DFT results

PBEsol gives B solute at the Σ11 (113)/[11̄0] symmetrical tilt grain boundary of bcc W (area per solute atom of 1.00 nm²) (remark: only its sign in r2SCAN was checked against measurements) a solute-induced change in the work of separation per solute atom in the Rice-Wang model, lowest-energy site on either fracture surface (negative = embrittling) of 0.75 eV.

PBEsol predicts that Sb at a Σ = 5 (001) twist boundary in bcc Mo (area per solute atom of 0.99 nm²) (remark: only its sign in r2SCAN was checked against measurements) has a solute-induced change in the work of separation per solute atom in the Rice-Wang model, lowest-energy site on either fracture surface (negative = embrittling) of -2.77 eV.

PBEsol gives Zr substituting for Cu at the Σ5 (310)[001] symmetric tilt grain boundary in θ-CuAl2 (one solute atom per 0.91 nm²) (remark: not checked against measurements; a lower, rearranged form isn't counted; may depend strongly on the coverage) a solute-induced change in the work of separation per solute atom in the Rice-Wang model, lowest-energy site on either fracture surface (negative = embrittling) of -0.30 eV.

r2SCAN predicts that Sb at the coincidence interface of Mo(110) with TiN(001) (one solute atom per 0.84 nm², matched at 12:10 surface cells, rotated by 26.2°, TiN strained by -1.9% and -4.1%) (remark: this method missed its lab check; an idealized interface, with no sites tried inside the TiN; the fracture surfaces are metastable) has a Rice-Wang strengthening energy per solute atom (positive = strengthening, negative = embrittling), solute remaining on the Mo surface of -2.54 eV and a solute-induced change in work of separation, with the solute on the Mo side after fracture of -0.48 J m⁻².

RPBE gives W at the Rh(111)/Ti(0001) coincidence interface (one impurity atom per 1.00 nm², near-coincidence match of 16:13 surface cells, in-plane rotation 13.9°, misfit accommodated by straining the titanium 1.6% and 1.6%) (remark: the same calculation in r2SCAN missed its lab check; an idealized interface, with no sites tried inside the Ti; the conductor would break within itself first) a Rice-Wang strengthening energy per solute atom (positive = strengthening, negative = embrittling), solute remaining on the Rh surface of -0.52 eV.